{"formula": "unsupported (011) nanosheet comprising 8 cationic layers of orthorhombic Pca21-Hf0.5Zr0.5O2", "case": "[001] polar axis, Hf and Zr on alternating atomic planes, adsorption of 3 H2O per face plus transfer of 1 H⁺ from the positive to the negative face in each 37 Å² cell", "xc": "r²SCAN+rVV10", "remark": "not checked against measurements; the bare film is only metastable", "ΔE per cell for H2O uptake by the bare film (ΔE < 0 is favorable) [eV]": -10.047}
{"formula": "free-standing ZrO2 slab (parent phase: tetragonal P42/nmc, orientation: (110), cation layers: 6)", "case": "planes indexed using lattice constants 3.6, 3.6, 5.2 Å, after adsorption of 1 H2O on each face of the 26 Å² cell", "xc": "PBEsol on r²SCAN+rVV10 geometries", "remark": "the same calculation in r2SCAN+rVV10 missed its lab check; the bare film is only metastable; it may have no barrier to the lower form; only metastable", "adsorption energy per H2O relative to the bare film (negative if favorable) [eV]": -1.808}